DFT results

RPBE//r²SCAN+rVV10 gives the reaction SnH4(g) → SnH3* + H* (dissociative adsorption) at two neighbouring top atoms (bare Si and bare Si) on H/Si(111) surface, H-covered everywhere but the reaction site (1.15 nm² cell) (remark: not checked against measurements) an energy of the product relative to the separated reactants of -2.31 eV.